{"formula": "In3Au2", "sg": "#194", "case": "(0001) face, slab thickness = 6.6 Å", "xc": "DFT (PBEsol)", "remark": "doubtful: the k-mesh, or the interpolation on it, may be too coarse", "work function [eV]": 3.86}
{"formula": "Ag2Mg4Ca", "sg": "#136", "case": "(001) face, slab thickness = 6.8 Å", "xc": "r²SCAN-L", "work function [eV]": 3.48}
{"formula": "CuSrS2", "sg": "#63", "case": "(001) face, slab thickness = 6.8 Å", "xc": "DFT (r2SCAN)", "work function [eV]": 4.10}
{"formula": "SnFe5", "sg": "#12", "case": "(110) face, slab thickness = 14.2 Å", "xc": "DFT (PBEsol)", "work function [eV]": 4.08}